First-principles data

GLLB-SC gives yttrium tantalate [P4̄m2] (at 10 GPa) a calculated energy gap of 4.6 eV. Measurements on YTaO4 (phase not stated) find an optical gap of 5.1 eV (undoped, absorption and luminescence spectra).
HSE gives ordered RbO₂I₀.₂₅Cl₀.₇₅ [Imm2] (+2% uniaxial strain along [010]) a calculated energy gap of 3.1 eV.
DD-RSH-CAM gives H₅NCl₂ [Imm2] (+3.6% shear strain between [010] and [001]) a calculated energy gap of 9.1 eV.
HSE predicts that Ta5Ag3 [Cmm2] has a calculated energy gap of 0.0 eV.
GGA-PBEsol predicts that Sr₂Cr₂O₅ [Pmmm] (spins ferromagnetic) has a calculated energy gap of 0.0 eV.
r²SCAN gives Hf3ZrPd4Ge4 [Cm] (+1% uniaxial strain along [100], other dimensions held) a calculated energy gap of 0.0 eV.
HSE gives CaSnC2O6 [R-3] (+3% biaxial strain in the (0001) plane) a calculated energy gap of 5.0 eV.
DD-RSH-CAM predicts that TiS₂O₆ [P3̄m1] has a calculated energy gap of 4.5 eV.
HSE predicts that Ti₄MoGeSi₂ [Cmmm] has a calculated energy gap of 0.0 eV.
HSEsol predicts that Ag₂Al [Pmmn] (-1.5% biaxial strain in the (001) plane) has a calculated energy gap of 0.0 eV.
DD-PBE0 gives NaGaCl3Br [P1] a calculated energy gap of 7.2 eV.
r²SCAN gives Ru₂FeAl [Fm3̄m] (spins up-up-down-down) a calculated energy gap of 0.0 eV.
r²SCAN gives TaRhCoCd [I-4m2] (on the lattice of TaRhCoZn) a calculated energy gap of 0.0 eV.
HSEsol predicts that Sc₂FeAl₄Ga₂ [I4/mmm] has a calculated energy gap of 0.0 eV.
r²SCAN predicts that ordered LaPd₂Ga₀.₅Al₁.₅ [P4̄m2] has a calculated energy gap of 0.0 eV.
HSE gives InGa4As3P2 [R3m] a calculated energy gap of 1.0 eV.